First-principles data

DFT-r2SCAN gives Th grain boundary diffusion along the Σ9 (221)[1-10] symmetric tilt boundary in fcc Ir (remark: this method missed its lab check) an activation energy including any defect formation (along [1-10]) of 3.29 eV, an activation energy including any defect formation (along [11-4]) of 4.53 eV, an activation energy in the easiest direction minus the bulk's of 0.29 eV and an activation energy in the easiest direction minus the bulk's, plus the segregation energy of -3.18 eV.